DFT results

aqueous cleavage of the Si-H bond of Si(OH)-H on an edge of a ten-atom cage cut from silicon and capped with H, as on a (100) face (a cluster model of silicon) by HF with H3O⁺, associative route in 1 M pre-associated etchant with 3 extra explicit solvent waters by PBE0-D3(BJ)/SMD//B3LYP-D4 (remark: this method missed its lab check; the change with temperature is unreliable) -> log₁₀(k_TST/s⁻¹) per bond (80 °C, [preassociated etchant] = 1 M) 1.0
aqueous cleavage of the Si-O bond of Si(OH)3-OAl(OH)3⁻ (a cluster model of a silicate of Al) by F⁻, associative attack at 1 molar etchant, with 3 more water molecules included explicitly by LC-ωPBE-D3(BJ)/SMD//B3LYP-D4 (remark: this method missed its lab check; the change with temperature is unreliable; continuum solvation is poor at so high a charge; the metal has fewer neighbors than in many solids, so may react far more easily than its film; the metal may hold too few waters; forms with a further bridge, which can be much lower, were left out) -> log10 of the per-bond transition state theory rate in s⁻¹ at 80 °C in 1 M etchant -4.2
aqueous oxidation of the Si-Sb bond of SiF3-SbH2 (a cluster model of antimony-doped silicon) by peracetic acid, 3 more waters included explicitly, 1 mol dm⁻³ etchant, oxidation proceeds stepwise by r2SCAN-D4/SMD//B3LYP-D4 (remark: this method missed its lab check; the change with temperature is unreliable) -> log10 of the per-bond transition state theory rate in s⁻¹ at 80 °C in 1 M etchant 6.5
reaction in which OH⁻ cleaves the W–N bond of WO2(OH)-NHWO2OH, a model fragment of an oxidised tungsten nitride surface, in an aqueous medium, hydrolysis reaction, 3 additional explicit waters, etchant concentration 1 mol/L by ωB97M-V/C-PCM//B3LYP-D4 (remark: this method missed its lab check; the change with temperature is unreliable; the metal has fewer neighbors than in many solids, so may react far more easily than its film; the metal may hold too few waters; ωB97M-V's barriers on metals are below measured ones; forms with a further bridge, which can be much lower, were left out) -> log10 of the per-bond transition state theory rate in s⁻¹ at 80 °C in 1 M etchant 11.3
GeH(OH)2-GeH3 + H2SO5 reaction in water (Ge–Ge bond oxidation, Ge cluster model), stepwise oxidation mechanism, with 3 additional explicit waters, etchant as a preformed complex at 1 M by PBE0-D3(BJ)/SMD//B3LYP-D4 (remark: this method missed its lab check; the change with temperature is unreliable; B3LYP-D4 and ωB97M-V disagree, so the saddle may be misplaced; ωB97M-V's barriers for Ge and SiGe are far above those from measured etch rates) -> log₁₀(k_TST/s⁻¹) per bond (80 °C, [preassociated etchant] = 1 M) -0.2, log₁₀(k_TST/s⁻¹) per bond (130 °C, [preassociated etchant] = 1 M) 0.1
peracetic acid (PAA) oxidation of the Si–Si bond of the Si model cluster Si(OH)3–SiH2F in aqueous solution, 3 more waters included explicitly, 1 mol dm⁻³ etchant, oxidation proceeds stepwise by ωB97M-V/C-PCM//B3LYP-D4 (remark: this method missed its lab check; the change with temperature is unreliable; a lower path may exist) -> log10 of the per-bond transition state theory rate in s⁻¹ at 80 °C in 1 M etchant 1.8
rupture of the Si–N linkage upon H2PO4⁻ attack on Si(NH2)2F–N(SiH3)2 (a molecular model of silicon nitride) in aqueous media, associative attack at 1 molar etchant, with 3 more water molecules included explicitly by PBE0-D3(BJ)/SMD//B3LYP-D4 (remark: this method missed its lab check; the change with temperature is unreliable; probably overstates the barrier, as another protonated group would leave first; ωB97M-V's Si-N barriers are far below those from measured etch rates) -> log10 of the per-bond transition state theory rate in s⁻¹ at 80 °C in 1 M etchant 5.4, log10 of the per-bond transition state theory rate in s⁻¹ at 160 °C in 1 M etchant 5.7
water-induced Nb–O bond scission in aqueous NbO(OH)2-ONbO(OH)2 (a molecular model of Nb2O5), hydrolytic cleavage in neat water with 3 additional explicit waters by LC-ωPBE-D3(BJ)/SMD//B3LYP-D4 (remark: this method missed its lab check; the change with temperature is unreliable; the metal has fewer neighbors than in many solids, so may react far more easily than its film; the metal may hold too few waters; ωB97M-V's barriers on metals are below measured ones; forms with a further bridge, which can be much lower, were left out) -> log10 of the reaction rate per bond in 1/s from the Eyring equation for pure water at 80 °C 6.9, log10 of the reaction rate per bond in 1/s from the Eyring equation for pure water at 160 °C 7.8
reaction of HF with TaO(OH)2–OTaO(OH)2 (model compound for Ta2O5) that cleaves the Ta–O linkage in aqueous solution, 3 additional explicit waters, etchant concentration 1 mol/L, via initial coordination of the entering group to the metal by r2SCAN-D4/SMD//B3LYP-D4 (remark: this method missed its lab check; the change with temperature is unreliable; the metal has fewer neighbors than in many solids, so may react far more easily than its film; the metal may hold too few waters; ωB97M-V's barriers on metals are below measured ones; forms with a further bridge, which can be much lower, were left out) -> log10 of the per-bond transition state theory rate in s⁻¹ at 80 °C in 1 M etchant 3.3
the aqueous cleavage of the Si-O bond of Si(OH)2-O in the ring Si(OH)2O(SiH2O)4 (a cluster model of SiO2) by HF2⁻ with NH4⁺, 3 further explicit waters, etchant at 1 mol/L, its parts already together, associative path by r2SCAN-D4/SMD//B3LYP-D4 (remark: this method missed its lab check; the change with temperature is unreliable) -> log₁₀(k_TST/s⁻¹) per bond (80 °C, [preassociated etchant] = 1 M) 5.6
the aqueous cleavage of the Si-O bond of Si(OSiH3)F2-OSiH3 (a cluster model of SiO2) by F⁻, no further explicit waters, etchant at 1 mol/L, associative path by ωB97M-V/C-PCM//B3LYP-D4 (remark: this method missed its lab check; the change with temperature is unreliable; rough, as its top isn't a saddle; with so few waters the barrier may be far off) -> log10 of the per-bond transition state theory rate in s⁻¹ at 80 °C in 1 M etchant -7.5
reaction of the HF2⁻ anion with Zr(OH)3–OZr(OH)3 (model compound for ZrO2) that cleaves the Zr–O linkage in water, 2 additional explicit waters, etchant concentration 1 mol/L, via initial coordination of the entering group to the metal by ωB97M-V/C-PCM//B3LYP-D4 (remark: this method missed its lab check; the change with temperature is unreliable; the metal has fewer neighbors than in many solids, so may react far more easily than its film; the metal may hold too few waters; ωB97M-V's barriers on metals are below measured ones; forms with a further bridge, which can be much lower, were left out) -> log10 of the per-bond transition state theory rate in s⁻¹ at 80 °C in 1 M etchant 2.9